RPBE run on single adatom of W on Ta(110) with one quarter of its top-layer sites taken by Ge (remark: not checked against measurements; a lower route may have been missed; a lower site may have been missed; the adatom is metastable, as it's lower once it enters or rearranges the surface; it may sink or react before it hops; probably depends on the cell's size; the clean slab's structure differs between functionals; the added element's arrangement is assumed) finished: hopping diffusion barrier in the easiest direction = 1.407 eV
r2SCAN+rVV10 run on a single Ir adatom on Os(0001) (remark: this method missed its lab check on barriers) finished: hopping diffusion barrier in the easiest direction = 0.695 eV
r2SCAN+rVV10 run on a single F adatom on Ir(100) (remark: this method missed its lab check on barriers) finished: hopping diffusion barrier in the easiest direction = 0.285 eV
RPBE run on a single Ir adatom on Al(111) under 1.5% of biaxial tension (remark: not checked against measurements; the adatom is metastable, as it's lower once it enters or rearranges the surface; it's partly embedded in the top layer) finished: hopping diffusion barrier in the easiest direction = 0.292 eV
r2SCAN+rVV10 run on single Zr atom adsorbed on Ru(0001) (remark: this method missed its lab check on barriers; the program warned about an electronic state) finished: hopping diffusion barrier in the easiest direction = 0.398 eV